Computed values

The reaction O-AlEt2* + H2O2 → O-AlEt(OEt)* + H2O (oxidant's insertion; following O-H* + AlEt3 → O-AlEt2* + C2H6; the grafted Al is bonded to one O and one OH of the surface) on hydroxyl-covered α-Al$_{2}$O$_{3}$(0001) surface bearing 15.3 bridging OH groups nm⁻² (1.37 nm² cell) was studied in r2SCAN+rVV10, where its Al-O internuclear distance across the new bond in the optimized product structure equals 1.76 Å and its C-O internuclear distance across the new bond in the optimized product structure equals 1.41 Å.